{"formula": "monoclinic Pd2Ag", "sg": "C2/m, No. 12", "xc": "DFT-r2SCAN", "resistivity times mean free path along worst axis [×10⁻¹⁶ Ω m²]": 15.2}